Computed values

| compound | symmetry | system | method | result |
|---|---|---|---|---|
| Y2TeSe2 | Immm | - | r2SCAN+rVV10 | average phonon frequency of the Y atoms 140 cm^-1; average phonon frequency of the Te atoms 90 cm^-1; average phonon frequency of the Se atoms 139 cm^-1 |
| Hg2ZnSe3 | Cc | holes | HSE06+SOC | maximum power factor divided by relaxation time at 300 K 6.4 ×10¹⁰ W/(m K² s); maximum power factor divided by relaxation time at 600 K 22 ×10¹⁰ W/(m K² s); maximum power factor divided by relaxation time at 900 K 41 ×10¹⁰ W/(m K² s) |